DFT results

We ran PBE0-D3(BJ)//ωB97X-D3(BJ) on the gas-phase dissociative ionization e⁻ + CoCp(CO)(py) → CoCp(py)⁺ + CO + 2 e⁻ (py: pyridine) (remark: not checked against measurements; a ground state's spin is unsure) and found that its thermochemical threshold energy at 0 K is 6.65 eV.
When an extra Ge atom in amorphous sp²-bonded BN (mean over cells' lowest sites) is calculated with PBEsol on r²SCAN geometries (remark: not checked against measurements; the glass is a bond-switching model; the guest binds to a flaw of the glass in some cells), the transition level above valence band (+2/0) is 0.33 eV.
We ran r²SCAN ΔSCF on r²SCAN+rVV10 geometries on a surface N atom (bonded to H and 3 Ga; level with the adsorbate-free surface's top heavy atom) beside the adsorbed product of the step H2 → H* + H* (H2 dissociates at a bond to H) on clean (10$\bar{1}$0) surface of GaN (coverage 1.01 per nm²) (remark: its lab check passed, but had no case like this; the product may have lower forms) and found that its core-level N 1s binding energy (from the vacuum level of the adsorbate-free surface, calibrated to one measured line) is 402.67 eV, its core-level N 1s binding-energy shift (relative to the substrate's own line) is 0.88 eV, its initial-state part of the N 1s shift (relative to the substrate's own line) is 0.12 eV and its final-state (screening) part of the N 1s shift (relative to the substrate's own line) is 0.76 eV.
We ran RPBE on r²SCAN geometries on Nb migration by the vacancy mechanism in RhSi (space group Pnma) (on Rh's site, paired with a vacancy of Rh, axes b < a < c) (remark: not checked against measurements; an upper bound; activation energies built on it missed their lab check) and found that its migration barrier (along [010]) is 2.51 eV, its upper bound on the migration barrier (in all three dimensions) is 2.73 eV and its top of the highest hop in which the guest moves (above the lowest guest-vacancy pair) is 1.67 eV.
We ran PBEsol on rescaled r²SCAN geometries on an unsupported (100) film with a thickness of 1.22 nm, made of cubic PtAl (space group No. 198) (10 atomic layers, both faces Al/Pt-terminated and cut 0.92 Å above the next Al/Pt layer, with 4.2 Cl atoms/nm² adsorbed in an ordered layer on the top face) and found that its density of states at the Fermi level (per atom of the conductor) is 0.232 states/(eV atom).
When the reaction Ir(hfac)(CO)2(g) + 10 H2O(g) → Ir(s) + 7 CO2(g) + 15/2 H2(g) + 6 HF(g) (hfac: hexafluoroacetylacetonate) is calculated with ωB97M(2) with measured sublimation enthalpies (remark: the same calculation in ωB97M-V missed its lab check), the reaction enthalpy at 298 K is -0.34 eV.
When the scission of the Si-N bond of SiF$_3$-NHSiH$_3$ (a Si3N4 model cluster) by OH⁻ in aqueous solution (6 further explicit waters, etchant at 1 mol/L, an alternative to the lowest path found, associative path) is calculated with ωB97M-V/C-PCM//B3LYP-D4 (remark: this method missed its lab check; ωB97M-V's Si-N barriers are far below those from measured etch rates), the Gibbs energy barrier at 25 °C (largest rise from the reactants or any minimum reached first) is 61.8 kJ/mol.
When subsurface interstitial O under the Ru(10-11) surface (the most weakly bound atom of an adsorbed layer of 4.5 O atoms/nm² (3 per cell), with the others left on the surface, most stable site 2.15 to 4.3 Å deep) is calculated with rev-vdW-DF2, the vibrational frequency of O in the fixed host (lowest of three modes) is 594 cm⁻¹, the vibrational frequency of O in the fixed host (middle of three modes) is 615 cm⁻¹ and the vibrational frequency of O in the fixed host (highest of three modes) is 724 cm⁻¹.
When ZnO with 8.33% cation-site Cd doping in the layered-hexagonal (h-BN-type) phase, layers held planar (clamped to the wurtzite phase's (0001) plane at +3% biaxial strain, one quasi-random Zn44Cd4O48 cell) is calculated with DFT (LDA) (remark: not checked against measurements), the energy relative to the wurtzite film is 120.9 meV per formula unit.
When perovskite SrHfO$_3$ with 4 Hf replaced by Sn in a supercell of 8 formula units (one quasi-random cell, stress-free) is calculated with DFT (LDA) (remark: not checked against measurements), the energy relative to 0.5 perovskite SrHfO3 + 0.5 perovskite SrSnO3 is -38.1 meV per formula unit.
We ran r²SCAN-D4//ωB97X-D3(BJ) on the gas-phase dissociation BH(iPr)2 → BH(iPr) + iPr (remark: not checked against measurements) and found that its bond dissociation energy at 0 K is 3.77 eV.
We ran HSE06 on r²SCAN geometries on an O atom (bonded to 2 In and 2 Ga at 1.94 to 2.37 Å) in amorphous InGaZnO_x (In/Ga/Zn molar ratio 2/3/1) (defect-free, quenched sample 8) (remark: such values missed their lab check; a learned potential made the glass) and found that its quadrupole coupling C_Q of ¹⁷O is 1.82 MHz.
We ran PBEsol ΔSCF on r²SCAN geometries on a W atom (bonded to 1 F at 2.20 Å and 7 W at 2.60 to 3.28 Å; bonded to the added F; in the electrode's outer plane that the polarization points towards) at F on O's site (2.1 Å into the orthorhombic Hf0.5Zr0.5O2 from the electrode's outer plane that the polarization points towards) in a stack of W(001)/orthorhombic Hf$_{0.5}$Zr$_{0.5}$O$_2$/W(001) stack (remark: atoms' shifts narrowly missed their lab check; one small model of the interface) and found that its core-level W 4f7/2 binding energy (from the Fermi level, calibrated to one measured line) is 30.90 eV, its core-level W 4f binding-energy shift (relative to the mean line inside the electrode without the defect) is -0.14 eV, its initial-state part of the W 4f shift (relative to the mean line inside the electrode without the defect) is 0.04 eV and its final-state (screening) part of the W 4f shift (relative to the mean line inside the electrode without the defect) is -0.18 eV.
We ran DFT-PBEsol on a 6-atom rhenium cluster supported on bare β-Si$_3$N$_4$(0001) (lowest form found, unreacted with the surface) (remark: the same calculation in r2SCAN+rVV10 missed its lab check; the surface is metastable, as it has a lower form) and found that its binding energy per atom against isolated adatoms (positive if bound) is 0.68 eV, its energy to detach one atom as an isolated adatom is 1.20 eV, its energy per atom relative to the bulk metal is 1.77 eV, its binding energy per atom against free atoms (positive if bound) is 7.01 eV and its energy to split into adsorbed clusters of 3 and 3 atoms is -1.71 eV.
When diffusion of the N vacancy along the Σ11 (113)[1-10] symmetric tilt grain boundary in rock-salt TiN is calculated with RPBE (remark: not checked against measurements), the migration barrier (along [1-10]) is 0.78 eV, the migration barrier (along [33-2]) is 2.37 eV, the migration barrier in the easiest direction minus the bulk's is -2.55 eV and the migration barrier in the easiest direction minus the bulk's, plus the segregation energy is -2.30 eV.
We ran DFT-r2SCAN on a Ga atom (bonded to 4 O; 3.46 Å from the defect) at an O vacancy (charge +2; the missing O was bonded to 1 In and 2 Ga; nearest metals Ga at 2.6 Å, In at 2.7 Å, In at 2.9 Å, Ga at 2.9 Å and Ga at 3.5 Å) in amorphous In-Ga-O with In:Ga = 2:1 (remark: not checked against measurements; a learned potential made the glass; includes a lasting rearrangement of the glass; without the cell's charged background, about 0.2 eV higher per unit of positive charge; with the core hole its sign may differ) and found that its initial-state Ga 1s binding-energy shift (relative to its element's mean in the defect-free film) is 0.24 eV and its initial-state Ga 1s binding-energy shift (relative to the same atom without the defect) is -0.14 eV.